Calculated properties

With r2SCAN, for the best-conducting or the mean polarisation, we obtain for CaPt in Pm$\bar{3}$m an energy ħω_pl of the lowest plasma resonance (highest-conductivity or mean polarisation) of 10.61 eV.

With r2SCAN, for the best-conducting or the mean polarisation, we obtain for LiPdSn4 in I4/mcm an energy ħω_pl of the lowest plasma resonance (highest-conductivity or mean polarisation) of 14.03 eV.